DFT results

PBEsol predicts that Co₂AlSi₃ (P-4m2, #115) has a phonon-limited electrical resistivity at 300 K in the lowest-resistivity direction of 16.20 μΩ-cm, an electrical resistivity anisotropy ratio (max/min) of 1.48, an electron-phonon resistivity at 77 K in the Ziman approximation of 2.16 μΩ-cm, a temperature coefficient of the phonon-limited resistivity at 300 K of 0.39 % per K, a Drude transport lifetime τtr at T = 300 K of 8.1 fs and a PBEsol plasma energy of 5.75 eV.
PBEsol predicts that Ru4CuGa3 (Im-3m) has a phonon-limited electrical resistivity at 300 K in the lowest-resistivity direction of 13.82 μΩ-cm, an electrical resistivity anisotropy ratio (max/min) of 1.00, an electron-phonon resistivity at 77 K in the Ziman approximation of 2.32 μΩ-cm, a temperature coefficient of the phonon-limited resistivity at 300 K of 0.36 % per K, a Drude transport lifetime τtr at T = 300 K of 11.0 fs and a PBEsol plasma energy of 5.68 eV.
PBEsol gives SrAg (Cmcm, #63) a phonon-limited electrical resistivity at 300 K in the lowest-resistivity direction of 8.03 μΩ-cm, an electrical resistivity anisotropy ratio (max/min) of 2.01, an electron-phonon resistivity at 77 K in the Ziman approximation of 2.45 μΩ-cm, a temperature coefficient of the phonon-limited resistivity at 300 K of 0.34 % per K, a Drude transport lifetime τtr at T = 300 K of 21.5 fs and a PBEsol plasma energy of 4.46 eV.
PBEsol predicts that Sc₂RuPt (Fm-3m, #225) has a phonon-limited electrical resistivity at 300 K in the lowest-resistivity direction of 3.65 μΩ-cm, an electrical resistivity anisotropy ratio (max/min) of 1.00, an electron-phonon resistivity at 77 K in the Ziman approximation of 0.53 μΩ-cm, a temperature coefficient of the phonon-limited resistivity at 300 K of 0.37 % per K, a Drude transport lifetime τtr at T = 300 K of 75.9 fs and a PBEsol plasma energy of 4.21 eV.
PBEsol gives Pt₂TeSe (R3m, #160) a phonon-limited electrical resistivity at 300 K in the lowest-resistivity direction of 12.63 μΩ-cm, an electrical resistivity anisotropy ratio (max/min) of 1.98, an electron-phonon resistivity at 77 K in the Ziman approximation of 2.93 μΩ-cm, a temperature coefficient of the phonon-limited resistivity at 300 K of 0.35 % per K, a Drude transport lifetime τtr at T = 300 K of 8.7 fs and a PBEsol plasma energy of 6.08 eV.
PBEsol predicts that ZrTeSe (P-3m1, #164) has a phonon-limited electrical resistivity at 300 K in the lowest-resistivity direction of 53.12 μΩ-cm, an electrical resistivity anisotropy ratio (max/min) of 7.96, an electron-phonon resistivity at 77 K in the Ziman approximation of 13.70 μΩ-cm, a temperature coefficient of the phonon-limited resistivity at 300 K of 0.35 % per K, a Drude transport lifetime τtr at T = 300 K of 10.0 fs and a PBEsol plasma energy of 2.56 eV.
r2SCAN gives ZrAsTe (P4/nmm, #129) a phonon-limited electrical resistivity at 300 K in the lowest-resistivity direction of 14.48 μΩ-cm, an electrical resistivity anisotropy ratio (max/min) of 27.47, a phonon-limited resistivity at 77 K from the Ziman formula (r2SCAN) of 3.29 μΩ-cm, a temperature coefficient of the phonon-limited resistivity at 300 K in r2SCAN of 0.363 % per K, a Drude relaxation time at 300 K (r2SCAN) of 14.0 fs and a ħω_p (r²SCAN) of 4.04 eV.
r2SCAN gives LaYAu₂ (Amm2, #38) a phonon-limited electrical resistivity at 300 K in the lowest-resistivity direction of 28.32 μΩ-cm, an electrical resistivity anisotropy ratio (max/min) of 1.37, a phonon-limited resistivity at 77 K from the Ziman formula (r2SCAN) of 6.74 μΩ-cm, a temperature coefficient of the phonon-limited resistivity at 300 K in r2SCAN of 0.343 % per K, a Drude relaxation time at 300 K (r2SCAN) of 11.7 fs and a ħω_p (r²SCAN) of 3.62 eV.
r2SCAN predicts that CsRu2As2 (I4/mmm) has a phonon-limited electrical resistivity at 300 K in the lowest-resistivity direction of 22.79 μΩ-cm.
PBEsol gives BaFe₂Al₆Si₃ (P6/mmm, #191) a phonon-limited electrical resistivity at 300 K in the lowest-resistivity direction of 31.35 μΩ-cm, an electrical resistivity anisotropy ratio (max/min) of 1.50, an electron-phonon resistivity at 77 K in the Ziman approximation of 4.59 μΩ-cm, a temperature coefficient of the phonon-limited resistivity at 300 K of 0.39 % per K, a Drude transport lifetime τtr at T = 300 K of 24.2 fs and a PBEsol plasma energy of 2.24 eV.
PBEsol predicts that Zr₄C₃N (Pm-3m, #221) has a phonon-limited electrical resistivity at 300 K in the lowest-resistivity direction of 16.69 μΩ-cm, an electrical resistivity anisotropy ratio (max/min) of 1.00, an electron-phonon resistivity at 77 K in the Ziman approximation of 0.98 μΩ-cm, a temperature coefficient of the phonon-limited resistivity at 300 K of 0.50 % per K, a Drude transport lifetime τtr at T = 300 K of 13.6 fs and a PBEsol plasma energy of 4.64 eV.
r2SCAN predicts that ThRu₂Si₂ (I4/mmm, #139) has a phonon-limited electrical resistivity at 300 K in the lowest-resistivity direction of 10.33 μΩ-cm, an electrical resistivity anisotropy ratio (max/min) of 2.70, a phonon-limited resistivity at 77 K from the Ziman formula (r2SCAN) of 2.80 μΩ-cm, a temperature coefficient of the phonon-limited resistivity at 300 K in r2SCAN of 0.373 % per K, a Drude relaxation time at 300 K (r2SCAN) of 13.6 fs and a ħω_p (r²SCAN) of 4.49 eV.
PBEsol predicts that CrB-type YGe has a phonon-limited electrical resistivity at 300 K in the lowest-resistivity direction of 12.46 μΩ-cm, an electrical resistivity anisotropy ratio (max/min) of 6.54, an electron-phonon resistivity at 77 K in the Ziman approximation of 3.77 μΩ-cm, a temperature coefficient of the phonon-limited resistivity at 300 K of 0.36 % per K, a Drude transport lifetime τtr at T = 300 K of 13.7 fs and a PBEsol plasma energy of 3.77 eV.
PBEsol gives BaPtGe₃ (I4mm, #107) a phonon-limited electrical resistivity at 300 K in the lowest-resistivity direction of 16.91 μΩ-cm, an electrical resistivity anisotropy ratio (max/min) of 1.50, an electron-phonon resistivity at 77 K in the Ziman approximation of 3.24 μΩ-cm, a temperature coefficient of the phonon-limited resistivity at 300 K of 0.36 % per K, a Drude transport lifetime τtr at T = 300 K of 12.3 fs and a PBEsol plasma energy of 4.58 eV.
PBEsol predicts that ScVB₄ (P6/mmm, #191) has a phonon-limited electrical resistivity at 300 K in the lowest-resistivity direction of 8.35 μΩ-cm, an electrical resistivity anisotropy ratio (max/min) of 2.12, an electron-phonon resistivity at 77 K in the Ziman approximation of 0.31 μΩ-cm, a temperature coefficient of the phonon-limited resistivity at 300 K of 0.55 % per K, a Drude transport lifetime τtr at T = 300 K of 33.1 fs and a PBEsol plasma energy of 3.82 eV.
PBEsol gives LaMg2Si2 (P4/mmm) a phonon-limited electrical resistivity at 300 K in the lowest-resistivity direction of 15.51 μΩ-cm, an electrical resistivity anisotropy ratio (max/min) of 2.08, an electron-phonon resistivity at 77 K in the Ziman approximation of 2.44 μΩ-cm, a temperature coefficient of the phonon-limited resistivity at 300 K of 0.38 % per K, a Drude transport lifetime τtr at T = 300 K of 17.5 fs and a PBEsol plasma energy of 3.86 eV.
PBEsol gives LiTcGa₂ (I4/mmm, #139) a phonon-limited electrical resistivity at 300 K in the lowest-resistivity direction of 19.06 μΩ-cm, an electrical resistivity anisotropy ratio (max/min) of 1.86, an electron-phonon resistivity at 77 K in the Ziman approximation of 3.60 μΩ-cm, a temperature coefficient of the phonon-limited resistivity at 300 K of 0.37 % per K, a Drude transport lifetime τtr at T = 300 K of 42.9 fs and a PBEsol plasma energy of 2.03 eV.
PBEsol predicts that Nb₃Re (P4/mmm, #123) has a phonon-limited electrical resistivity at 300 K in the lowest-resistivity direction of 5.14 μΩ-cm, an electrical resistivity anisotropy ratio (max/min) of 1.16, an electron-phonon resistivity at 77 K in the Ziman approximation of 0.66 μΩ-cm, a temperature coefficient of the phonon-limited resistivity at 300 K of 0.38 % per K, a Drude transport lifetime τtr at T = 300 K of 16.0 fs and a PBEsol plasma energy of 7.52 eV.
PBEsol gives YRuPO (P4/nmm, #129) a phonon-limited electrical resistivity at 300 K in the lowest-resistivity direction of 34.42 μΩ-cm, an electrical resistivity anisotropy ratio (max/min) of 36.12, an electron-phonon resistivity at 77 K in the Ziman approximation of 7.57 μΩ-cm, a temperature coefficient of the phonon-limited resistivity at 300 K of 0.38 % per K, a Drude transport lifetime τtr at T = 300 K of 11.7 fs and a PBEsol plasma energy of 2.86 eV.
PBEsol predicts that LiPd₄H₃ (I-4m2, #119) has a phonon-limited electrical resistivity at 300 K in the lowest-resistivity direction of 6.98 μΩ-cm, an electrical resistivity anisotropy ratio (max/min) of 2.35, an electron-phonon resistivity at 77 K in the Ziman approximation of 1.45 μΩ-cm, a temperature coefficient of the phonon-limited resistivity at 300 K of 0.413 % per K, a Drude transport lifetime τtr at T = 300 K of 18.1 fs and a PBEsol plasma energy of 5.59 eV.
PBEsol predicts that BaCaAs (I4/mmm, #139) has a phonon-limited electrical resistivity at 300 K in the lowest-resistivity direction of 37.39 μΩ-cm, an electrical resistivity anisotropy ratio (max/min) of 19.01, an electron-phonon resistivity at 77 K in the Ziman approximation of 11.11 μΩ-cm, a temperature coefficient of the phonon-limited resistivity at 300 K of 0.35 % per K, a Drude transport lifetime τtr at T = 300 K of 30.6 fs and a PBEsol plasma energy of 1.71 eV.
PBEsol predicts that ZrCuGe (I4/mmm, #139) has a phonon-limited electrical resistivity at 300 K in the lowest-resistivity direction of 12.52 μΩ-cm, an electrical resistivity anisotropy ratio (max/min) of 1.21, an electron-phonon resistivity at 77 K in the Ziman approximation of 1.78 μΩ-cm, a temperature coefficient of the phonon-limited resistivity at 300 K of 0.37 % per K, a Drude transport lifetime τtr at T = 300 K of 22.7 fs and a PBEsol plasma energy of 4.03 eV.
PBEsol predicts that NbPtAu (Imm2) has a phonon-limited electrical resistivity at 300 K in the lowest-resistivity direction of 15.39 μΩ-cm, an electrical resistivity anisotropy ratio (max/min) of 2.61, an electron-phonon resistivity at 77 K in the Ziman approximation of 3.57 μΩ-cm, a temperature coefficient of the phonon-limited resistivity at 300 K of 0.36 % per K, a Drude transport lifetime τtr at T = 300 K of 8.5 fs and a PBEsol plasma energy of 5.11 eV.
r2SCAN predicts that KTi₂CO₂ (P-3m1, #164) has a phonon-limited electrical resistivity at 300 K in the lowest-resistivity direction of 23.18 μΩ-cm, an electrical resistivity anisotropy ratio (max/min) of 87.60, a phonon-limited resistivity at 77 K from the Ziman formula (r2SCAN) of 1.87 μΩ-cm, a temperature coefficient of the phonon-limited resistivity at 300 K in r2SCAN of 0.464 % per K, a Drude relaxation time at 300 K (r2SCAN) of 10.1 fs and a ħω_p (r²SCAN) of 3.74 eV.
PBEsol predicts that LaAlSiH (P3m1, #156) has a phonon-limited electrical resistivity at 300 K in the lowest-resistivity direction of 24.51 μΩ-cm, an electrical resistivity anisotropy ratio (max/min) of 1.12, an electron-phonon resistivity at 77 K in the Ziman approximation of 4.04 μΩ-cm, a temperature coefficient of the phonon-limited resistivity at 300 K of 0.388 % per K, a Drude transport lifetime τtr at T = 300 K of 8.3 fs and a PBEsol plasma energy of 4.72 eV.
PBEsol predicts that D022 TaPt₃ (I4/mmm, #139) has a phonon-limited electrical resistivity at 300 K in the lowest-resistivity direction of 9.68 μΩ-cm, an electrical resistivity anisotropy ratio (max/min) of 1.47, an electron-phonon resistivity at 77 K in the Ziman approximation of 2.15 μΩ-cm, a temperature coefficient of the phonon-limited resistivity at 300 K of 0.35 % per K, a Drude transport lifetime τtr at T = 300 K of 19.1 fs and a PBEsol plasma energy of 4.57 eV.
r2SCAN predicts that CsYHg₄ (P6/mmm, #191) has a phonon-limited electrical resistivity at 300 K in the lowest-resistivity direction of 65.77 μΩ-cm, an electrical resistivity anisotropy ratio (max/min) of 8.76, a phonon-limited resistivity at 77 K from the Ziman formula (r2SCAN) of 21.95 μΩ-cm, a temperature coefficient of the phonon-limited resistivity at 300 K in r2SCAN of 0.34 % per K, a Drude relaxation time at 300 K (r2SCAN) of 5.7 fs and a ħω_p (r²SCAN) of 3.04 eV.
PBEsol predicts that ZrRu₃C (Pm-3m, #221) has a phonon-limited electrical resistivity at 300 K in the lowest-resistivity direction of 10.21 μΩ-cm, an electrical resistivity anisotropy ratio (max/min) of 1.00, an electron-phonon resistivity at 77 K in the Ziman approximation of 1.17 μΩ-cm, a temperature coefficient of the phonon-limited resistivity at 300 K of 0.38 % per K, a Drude transport lifetime τtr at T = 300 K of 26.0 fs and a PBEsol plasma energy of 4.30 eV.
r2SCAN gives Hf₂InB (P6₃/mmc, #194) a phonon-limited electrical resistivity at 300 K in the lowest-resistivity direction of 20.28 μΩ-cm.
r2SCAN predicts that BaNiSn₃ (I4mm, #107) has a phonon-limited electrical resistivity at 300 K in the lowest-resistivity direction of 18.49 μΩ-cm, an electrical resistivity anisotropy ratio (max/min) of 1.44, a phonon-limited resistivity at 77 K from the Ziman formula (r2SCAN) of 4.00 μΩ-cm, a temperature coefficient of the phonon-limited resistivity at 300 K in r2SCAN of 0.348 % per K, a Drude relaxation time at 300 K (r2SCAN) of 13.5 fs and a ħω_p (r²SCAN) of 4.19 eV.
r2SCAN predicts that PdAu (I4₁/amd, #141) has a phonon-limited electrical resistivity at 300 K in the lowest-resistivity direction of 3.34 μΩ-cm, an electrical resistivity anisotropy ratio (max/min) of 1.23, a phonon-limited resistivity at 77 K from the Ziman formula (r2SCAN) of 0.66 μΩ-cm, a temperature coefficient of the phonon-limited resistivity at 300 K in r2SCAN of 0.35 % per K, a Drude relaxation time at 300 K (r2SCAN) of 62.4 fs and a ħω_p (r²SCAN) of 4.70 eV.
r2SCAN gives KGa2Al2 (I4/mmm) a phonon-limited electrical resistivity at 300 K in the lowest-resistivity direction of 10.02 μΩ-cm, an electrical resistivity anisotropy ratio (max/min) of 4.71, a phonon-limited resistivity at 77 K from the Ziman formula (r2SCAN) of 1.87 μΩ-cm, a temperature coefficient of the phonon-limited resistivity at 300 K in r2SCAN of 0.37 % per K, a Drude relaxation time at 300 K (r2SCAN) of 15.2 fs and a ħω_p (r²SCAN) of 4.87 eV.